First-principles data

Compound; Space group; Method; Remark; Result
Ba2Sb6Sn3; Pnma, orthorhombic; HSE; -; calculated least direct gap 0.35 eV
C11H15NO3; P-1, triclinic; HSE; -; "calculated least direct gap 4.35 eV; calculated band gap with spin-orbit coupling 4.29 eV"
PS4Sm; I4_1/acd, tetragonal; HSE; 4f levels left out; calculated least direct gap 3.28 eV
Cu4(NH3)(CN2)2; P63mc; HSE; -; "calculated least direct gap 3.14 eV; calculated band gap with spin-orbit coupling 3.06 eV"
NaPa2S6Tl3; C2/m, monoclinic; HSE; -; calculated least direct gap 1.65 eV
GaK2NaSb2; Ibam, orthorhombic; r2SCAN+rVV10; -; "calculated least direct gap 0.86 eV; calculated band gap with spin-orbit coupling 0.65 eV"
calcium orthotellurate; R3, rhombohedral; HSE; -; "calculated least direct gap 5.56 eV; calculated band gap with spin-orbit coupling 5.26 eV; calculated least direct gap with spin-orbit coupling 5.56 eV"
FeMoCl6; P-31c; HSE; -; calculated least direct gap 1.88 eV
Fe2I8Mn; C2/m, monoclinic; HSE; -; "calculated least direct gap 2.09 eV; calculated band gap with spin-orbit coupling 1.93 eV"
calcium erbium sulfide; Pnma, orthorhombic; HSE; 4f levels left out; calculated least direct gap 2.43 eV
CsBiPdF6; Cm; HSE; -; "calculated least direct gap 3.60 eV; calculated band gap with spin-orbit coupling 3.31 eV; calculated least direct gap with spin-orbit coupling 3.46 eV"
Co2N2Ra; I4/mcm, tetragonal; HSE; -; calculated least direct gap 1.40 eV
BaBiNa3Sb2Yb2; Amm2, orthorhombic; HSE; -; "calculated least direct gap 1.13 eV; calculated band gap with spin-orbit coupling 0.66 eV; calculated least direct gap with spin-orbit coupling 0.79 eV"
Li5PuSe4; Immm, orthorhombic; HSE; -; calculated least direct gap 2.84 eV
GaNb3O24P6; R3, rhombohedral; HSE; -; "calculated least direct gap 4.63 eV; calculated band gap with spin-orbit coupling 4.58 eV"
Br2ClSc2; C2/m, monoclinic; HSE; -; "calculated least direct gap 1.31 eV; calculated band gap with spin-orbit coupling 1.16 eV"
RuTiZn4; F-43m, cubic; HSE; -; "calculated least direct gap 0.26 eV; calculated band gap with spin-orbit coupling 0.21 eV; calculated least direct gap with spin-orbit coupling 0.21 eV"
MoO7TeZn2; P2_1, monoclinic; GW (G0W0@r2SCAN); -; "calculated least direct gap 5.78 eV; quasiparticle weight at valence top 0.77; quasiparticle weight at conduction bottom 0.79; calculated band gap with spin-orbit coupling 5.77 eV; calculated least direct gap with spin-orbit coupling 5.77 eV"
Cl8NaPu2; C2/m, monoclinic; HSE; -; calculated least direct gap 0.35 eV
C6H8FNO2; P4_1, tetragonal; HSE; -; "calculated least direct gap 7.14 eV; calculated band gap with spin-orbit coupling 7.14 eV"
BrH2K; Pmmn, orthorhombic; HSE; -; "calculated least direct gap 6.14 eV; calculated band gap with spin-orbit coupling 5.99 eV; calculated least direct gap with spin-orbit coupling 5.99 eV"
BrCl2ITi2; Pmn2_1, orthorhombic; HSE; -; "calculated least direct gap 2.70 eV; calculated band gap with spin-orbit coupling 2.58 eV"
F7InLi4; F-43m, cubic; r²SCAN; -; calculated least direct gap 6.64 eV
AlScSe5Sr2; Cmc2_1, orthorhombic; HSE; -; "calculated least direct gap 2.55 eV; calculated band gap with spin-orbit coupling 2.29 eV; calculated least direct gap with spin-orbit coupling 2.43 eV"
AlLaO6W; P312, trigonal; HSE; -; "calculated least direct gap 4.60 eV; calculated band gap with spin-orbit coupling 4.53 eV; calculated least direct gap with spin-orbit coupling 4.53 eV"
Cd2K4PbSn; Amm2, orthorhombic; HSE; -; "calculated least direct gap 0.52 eV; calculated band gap with spin-orbit coupling 0.27 eV; calculated least direct gap with spin-orbit coupling 0.53 eV"
Br2I2K2Mg; C2/m, monoclinic; HSE; -; "calculated least direct gap 4.64 eV; calculated band gap with spin-orbit coupling 4.41 eV; calculated least direct gap with spin-orbit coupling 4.41 eV"
Cs2GaH6Mn; P-3m1, trigonal; HSE; -; "calculated least direct gap 3.05 eV; calculated band gap with spin-orbit coupling 3.00 eV"
Al2AmO6Pu; Cm, monoclinic; HSE; -; calculated least direct gap 1.79 eV
Br8KTi2; P-1, triclinic; HSE; -; calculated least direct gap 1.44 eV
Mg3PdO2(BO3)2; C2/m; HSE; -; "calculated least direct gap 3.07 eV; calculated band gap with spin-orbit coupling 2.93 eV"
Cr2GeS6Tl2; C2/m, monoclinic; HSE; -; "calculated least direct gap 1.49 eV; calculated band gap with spin-orbit coupling 1.33 eV"